Computed values

## ordered Hg$_{0.8}$Zn$_{0.2}$Se$_{0.2}$Te$_{0.8}$ in I$\bar{4}$
SCAN results
calculated E$_{g}$: 0.00 eV

## C in Fmmm, +4.5% shear strain between [010] and [001]
GFN1-xTB (tight binding) results
E$_{strained}$ − E$_{unstrained}$: -0.035 meV atom⁻¹
shear stress τ: -0.024 GPa

## cubic cadmium zirconate
MACE-MPA-0 (machine-learned potential) results
heat of formation: -2.24 eV per atom

## Ga$_{2}$Se$_{2}$Te, nanosheet, on the lattice of Sb2Se2Te
DFT (PBE) results
DOS at the Fermi level: 0.573 states/eV per atom

## FeOCl, sheet
WC results
remark: not the ground state
total magnetic moment per atom: 1.44 μB per atom

## ordered Sn$_{0.2}$Si$_{0.3}$Ge$_{0.5}$ in C2, -3% uniaxial strain along [100]
DFT (PBEsol) results
cell volume per atom: 23.4 Å^3/atom

## CdSr$_{3}$ in Fm$\bar{3}$m
DFT (PBE) results
lowest optical phonon frequency at Γ (imaginary shown as negative): 28.88 cm⁻¹

## Ga5P2As2Sb in Cm, +2% biaxial strain in the (001) plane
GFN1-xTB (tight binding) results
cell volume per atom: 24.8 Å^3/atom

## TiTe$_{2}$ (titanium(IV) telluride), nanosheet, +2.4% biaxial strain in its plane
DFT-LDA results
density of electronic states g(E) within roughly 0.2 eV on either side of the Fermi level: 0.472 states/eV per atom
E$_{strained}$ − E$_{unstrained}$: 6.801 meV atom⁻¹
mean in-plane 2D stress (positive = tensile): 1.413 N/m

## Fe$_{2}$O$_{6}$SrZr in Imm2
rigid-ion Morse (force field) results
remark: without LO-TO splitting
maximum zone-center phonon frequency (no LO-TO splitting): 833 cm⁻¹

## karelianite (divanadium trioxide), on the lattice of Cr2O3
DFT (PBEsol) results
density of electronic states g(E) within roughly 0.2 eV on either side of the Fermi level: 0.849 states/eV per atom
largest local spin magnetic moment μ$_{spin}$: 1.088 μ_B
experiment: unstrained V2O3 (R-3c): ordered moment 1.2 μB (for V)

## ordered In$_{0.5}$Ga$_{0.25}$Sc$_{0.25}$N in Cm
PET-OMat-S (machine-learned potential) results
heat of formation: -0.49 eV per atom

## Ba2SbNbS6 in P-3m1, on the lattice of Ba2SbNbSe6
PW91 results
calculated E$_{g}$ (direct): 0.561 eV

## GeSi$_{5}$ in P3m1, +2.25% biaxial strain in the (0001) plane
GFN1-xTB (tight binding) results
calculated E$_{g}$ (direct): 0.946 eV

## In7AlAs8 in Pmm2, +4.5% biaxial strain in the (001) plane, other dimensions held
WC results
E$_{strained}$ − E$_{unstrained}$: 40.05 meV atom⁻¹
average in-plane stress (σ$_{xx}$ + σ$_{yy}$)/2 (tensile > 0): 4.612 GPa

## ordered MoS$_{0.5}$Se$_{1.5}$ in P3m1
DFT-LDA results
remark: doubtful: it includes the strain energy of another functional's geometry
heat of formation: -0.82 eV per atom

## Zn5SSe3Te in Imm2
HSE06 hybrid DFT results
calculated E$_{g}$: 2.11 eV

## baddeleyite-type titanium(IV) oxide
WC results
remark: doubtful
m$_{h}$* (harmonic average over directions): 1.523 mₑ
experiment: TiO2 (anatase, I41/amd): hole mass 0.8 m_e

## Nb$_{2}$O$_{5}$ (diniobium pentoxide) in P2$_{1}$/m, +1.2% uniaxial strain along [100]
PBE+D3(BJ) results
E$_{strained}$ − E$_{unstrained}$: 0.767 meV atom⁻¹
uniaxial stress (+ tensile, − compressive): 1.760 GPa

## Fe$_{7}$Mn in P$\bar{6}$m2
MACE-MPA-0 (machine-learned potential) results
cell volume per atom: 10.2 Å^3/atom

## As$_{3}$Cd$_{4}$Cu in P$\bar{6}$m2, at 1 GPa
DFT (PBEsol) results
density of electronic states g(E) within roughly 0.2 eV on either side of the Fermi level: 0.332 states/eV per atom

## Cu$_{2}$O (red copper oxide) in Pn$\bar{3}$m, +2.4% biaxial strain in the (110) plane
DFT-LDA results
remark: without LO-TO splitting
maximum zone-center phonon frequency (no LO-TO splitting): 699 cm⁻¹
experiment: unstrained Cu2O (Pn-3m): highest zone-centre phonon 637 cm⁻¹ (Γ4- (Γ15-) mode)

## HfOSe in F$\bar{4}$3m
DFT (PBEsol) results
cell volume per atom: 17.0 Å^3/atom

## ordered In$_{0.5}$GaAl$_{0.5}$O$_{3}$ in Cm, +2% biaxial strain in the (010) plane, other dimensions held
DFT (PBE) results
effective mass of electrons: 0.24 mₑ

## MoNbS$_{4}$ in P$\bar{6}$m2, -0.5% uniaxial strain along [1-100]
DFT (PBEsol) results
density of electronic states g(E) within roughly 0.2 eV on either side of the Fermi level: 0.425 states/eV per atom

## Al3PAs2 in Cm
PET-OMat-S (machine-learned potential) results
cell volume per atom: 22.6 Å^3/atom

## MnRuCo2Si2 in P-3m1
PET-OMat-S (machine-learned potential) results
remark: without LO-TO splitting
maximum zone-center phonon frequency (no LO-TO splitting): 342 cm⁻¹

## Cr$_{4}$MgNiO$_{8}$ in F$\bar{4}$3m
rSCAN results
total magnetic moment per atom: 1.01 μB per atom

## AlB$_{5}$N$_{3}$P$_{3}$ in Amm2
r2SCAN+D3(BJ) results
heat of formation: 0.02 eV per atom

## ordered SnS$_{0.2}$Te$_{0.8}$ in I4/mmm, -1.5% uniaxial strain along [001]
DFT (PBE) results
average lateral strain: 0.097 %

## HgPb$_{3}$Se$_{4}$ in R$\bar{3}$m
GFN1-xTB (tight binding) results
bulk elastic modulus: 88 GPa

## AuCl$_{6}$K$_{2}$Sb in Fm$\bar{3}$m
HSE06 hybrid DFT results
calculated E$_{g}$: 0.88 eV